Simulation summary

SiH₃N(CH₃)₂(ads) → SiH₂N(CH₃)₂(ads) + H(ads) on NbSi₂(10-12) (Si termination, F precoverage 16.3 nm⁻²), 1.53 nm² cell by rev-vdW-DF2 (remark: the layer has a lower arrangement that the search missed; the surface itself rearranges; the layer rearranges into a higher form than its reference, and a lower one may exist; may include a further rebuilding of the surface) -> stretched Si-H bond length in the TS geometry (bond breaking) 2.34 angstrom, TS imaginary mode frequency with a frozen slab (absolute value) 645 cm-1, Bader charge on the adsorbate in the transition state (net) 0.12 e, ZPE correction to the forward barrier -0.03 eV